Calculated properties

| Compound | Symmetry | System | Theory | Remark | Substitution energy [eV] |
|---|---|---|---|---|---|
| Al11Ti5 | P4mm | lead atom occupying an aluminum lattice site (Pb_Al) (site 7 of 7), 1/22 substitution | r2SCAN | - | 1.71 |
| Ir3LaNi2 | P6/mmm | iron atom occupying a nickel lattice site (Fe_Ni), 1/12 substitution | PBEsol | - | 0.43 |
| As2La4SbTe | P2/m | selenium atom occupying a tellurium lattice site (Se_Te), 1/4 substitution | SevenNet-l3i5 (machine-learned potential) | - | -0.67 |
| NiAs-type AlAs | P63/mmc | V substituting for Al, 1 in 36 | r2SCAN | - | -0.37 |
| AlCoCuTa | P4mm | iridium atom occupying a cobalt lattice site (Ir_Co), 1/8 substitution | r2SCAN | - | -1.02 |
| C15 NbCo2 | Fd-3m | Ir substituting for Nb, 1 in 8 | OFR2 | doubtful: it includes the strain energy of another functional's geometry | -0.55 |
| CdZn3S3Te | P3m1 | Al substituting for Cd (next to 1 S and 3 Te), 1 in 6 | r2SCAN+SOC | doubtful: it includes the strain energy of another functional's geometry | 0.48 |
| OZr3 | P6_322 | zinc atom occupying a zirconium lattice site (Zn_Zr), 1/18 substitution | HSE06 | - | 0.97 |
| Pd2Sn | Pnma | magnesium atom occupying a tin lattice site (Mg_Sn), 1/8 substitution | PET-MAD-S 1.6 (machine-learned potential) | - | -0.44 |
| CN2Nb2Ta | P-6m2 | chlorine atom occupying a nitrogen lattice site (Cl_N) (next to 3 Nb and 3 Ta), 1/16 substitution | PBEsol | doubtful: two programs disagree under PBEsol | 5.44 |
| Bi2GaLa | P6/mmm | antimony atom occupying a bismuth lattice site (Sb_Bi) (next to 4 Bi and 4 La), 1/24 substitution | r2SCAN | - | -0.17 |
| Ba2O9V3 | P2_1 | tungsten atom occupying a vanadium lattice site (W_V) (site 2 of 3), 1/6 substitution | r2SCAN | doubtful | 1.18 |
| As2K2Si | Ibam | tin atom occupying a silicon lattice site (Sn_Si), 1/10 substitution | PET-MAD-S 1.6 (machine-learned potential) | - | 0.40 |
| O5RuW | Amm2 | selenium atom occupying an oxygen lattice site (Se_O) (next to 2 Ru and 1 W), 1/20 substitution | PBEsol | doubtful: two programs disagree under PBEsol | 3.56 |
| B2Mo3 | P4/mbm | niobium atom occupying a molybdenum lattice site (Nb_Mo) (12-fold site), 1/18 substitution | r2SCAN | - | -0.31 |
| GeSi11 | C222 | tin atom occupying a germanium lattice site (Sn_Ge), 1/4 substitution | PET-MAD-S 1.6 (machine-learned potential) | - | 0.62 |
| Hf6PdIn2 | P-62m | Cd substituting for In, 1 in 6 | BEEF-vdW | doubtful: it includes the strain energy of another functional's geometry | 0.68 |
| Cr3Si | Pm-3n | Nb substituting for Cr, 1 in 24 | r2SCAN+rVV10 | - | 0.37 |
| As3Sc4Se | Cmmm | iodine atom occupying a selenium lattice site (I_Se), 1/4 substitution | r2SCAN+D3(BJ)-ATM | - | 2.16 |
| Cl4FePd | I-4 | aluminum atom occupying an iron lattice site (Al_Fe), 1/4 substitution | LDA | doubtful: it includes the strain energy of another functional's geometry | -2.41 |
| Al6SrZn2 | P4/mmm | potassium atom occupying a strontium lattice site (K_Sr), 1/4 substitution | r2SCAN | doubtful: it includes the strain energy of another functional's geometry | 1.50 |
| Ta2Mo3S5Se5 | P1 | Cr substituting for Mo (next to 4 S and 2 Se), 1 in 6 | SevenNet-0 (machine-learned potential) | doubtful: it includes the strain energy of another functional's geometry | 1.13 |
| Nb4FeP | P4/mcc | Ta substituting for Nb, 1 in 16 | r2SCAN+SOC | doubtful: it includes the strain energy of another functional's geometry | -0.03 |
| CoNiSi4 | Pmmn | palladium atom occupying a cobalt lattice site (Pd_Co), 1/4 substitution | MACE-MPA-0 (machine-learned potential) | - | 1.22 |
| O12Y4Zr3 | P-1 | hafnium atom occupying a zirconium lattice site (Hf_Zr) (site 2 of 2), 1/6 substitution | r2SCAN+rVV10 | doubtful: it includes the strain energy of another functional's geometry | -0.15 |
| Y3Rh3In2 | P63/mcm | Ag substituting for In, 1 in 8 | PET-OMAD-S (machine-learned potential) | - | 0.73 |
| AsBaPRu2 | I4mm | lead atom occupying an arsenic lattice site (Pb_As), 1/5 substitution | HSE06 | - | 2.36 |
| CuGaLa | P31m | magnesium atom occupying a copper lattice site (Mg_Cu) (next to 3 Ga and 6 La), 1/18 substitution | MACE-MPA-0 (machine-learned potential) | - | 0.74 |
| MgCu2SiSe4 | Pmn21 | Au substituting for Si, 1 in 4 | r2SCAN | - | 2.53 |
| Al2MgO4 | Cmcm | arsenic atom occupying an aluminum lattice site (As_Al), 1/20 substitution | LDA | doubtful: it includes the strain energy of another functional's geometry | 7.06 |
| Al3Mg3Zn | P6_3/m | gallium atom occupying an aluminum lattice site (Ga_Al), 1/12 substitution | PET-MAD-S 1.6 (machine-learned potential) | - | -0.16 |
| CaCu3Ir4O12 | Im-3 | gold atom occupying a copper lattice site (Au_Cu), 1/6 substitution | r2SCAN+rVV10 | doubtful: it includes the strain energy of another functional's geometry | 1.65 |